First-principles data

formula	symmetry	case	theory	remark	result
WHfO4	Cmmm	Sc substituting for W, 1 in 4	vdW-DF-C09	doubtful	density of states within about 0.4 eV of the Fermi level 0.432 states/eV per atom
Cu2Al3	P-3m1	-	DFT (PBEsol)	doubtful: it includes the strain energy of another functional's geometry	formation energy -0.2 eV per atom
orthorhombic ZrTiPt<sub>2</sub>Si<sub>2</sub>	#31	(100) face, 3.9 Å film	PET-OMat-S (machine-learned potential)	-	surface energy 2.0 J/m²
rhombohedral Al<sub>2</sub>SeS	#160	two-dimensional (2D) nanosheet, 1 layer	optB88-vdW	doubtful	ionization energy 6.3 eV